DFT results

We ran DFT (r2SCAN) on Nb4CoSi (space group P4/mcc) and found that its modulus of the cobalt nuclear quadrupole coupling e²Qq/h is 20.9 MHz, its maximum cobalt nuclear quadrupole resonance (NQR) frequency is 4.47 MHz, its Vzz(Si) is 3.76 ×10²¹ V/m² and its ηQ(Si) is 0.00. We ran r2SCAN+rVV10 on N3S3F3 (space group R-3, rhombohedral) and found that its modulus of the sulfur nuclear quadrupole coupling e²Qq/h is 41.4 MHz, its maximum sulfur nuclear quadrupole resonance (NQR) frequency is 21.4 MHz, its Vzz(F) is 23.1 ×10²¹ V/m² and its ηQ(F) is 0.03. When SrLaSi4N7 (space group P63mc) is calculated with DFT (r2SCAN), the modulus of the lanthanum nuclear quadrupole coupling e²Qq/h is 27.3 MHz and the maximum lanthanum nuclear quadrupole resonance (NQR) frequency is 5.84 MHz. We ran DFT (r2SCAN) on MgCoIn (space group Pmmm, orthorhombic) and found that its modulus of the cobalt nuclear quadrupole coupling e²Qq/h is 26.4 MHz, its maximum cobalt nuclear quadrupole resonance (NQR) frequency is 5.29 MHz, its Vzz(In) is -21.3 ×10²¹ V/m², its ηQ(In) is 0.98, its modulus of the indium nuclear quadrupole coupling e²Qq/h is 398 MHz and its maximum indium nuclear quadrupole resonance (NQR) frequency is 60.9 MHz. We ran r2SCAN+rVV10 on KBeTiTe3 (space group P21/m, monoclinic) and found that its modulus of the beryllium nuclear quadrupole coupling e²Qq/h is 0.152 MHz, its maximum beryllium nuclear quadrupole resonance (NQR) frequency is 0.076 MHz, its Vzz(Ti) is -2.95 ×10²¹ V/m², its ηQ(Ti) is 0.56, its modulus of the titanium nuclear quadrupole coupling e²Qq/h is 17.6 MHz and its maximum titanium nuclear quadrupole resonance (NQR) frequency is 3.65 MHz. When SrZn2Ge2 (space group I4/mmm, tetragonal) is calculated with DFT (r2SCAN), the modulus of the zinc nuclear quadrupole coupling e²Qq/h is 6.72 MHz, the maximum zinc nuclear quadrupole resonance (NQR) frequency is 2.02 MHz, the Vzz(Ge) is 7.75 ×10²¹ V/m², the ηQ(Ge) is 0.00, the modulus of the germanium nuclear quadrupole coupling e²Qq/h is 36.8 MHz and the maximum germanium nuclear quadrupole resonance (NQR) frequency is 6.13 MHz. We ran DFT (r2SCAN) on Ti4NiRu (space group P4/mmm, tetragonal) and found that its modulus of the ruthenium nuclear quadrupole coupling e²Qq/h is 8.81 MHz and its maximum ruthenium nuclear quadrupole resonance (NQR) frequency is 2.64 MHz. We ran DFT (r2SCAN) on CaTiO3 (space group P4mm, tetragonal) and found that its modulus of the titanium nuclear quadrupole coupling e²Qq/h is 12.8 MHz and its maximum titanium nuclear quadrupole resonance (NQR) frequency is 2.74 MHz.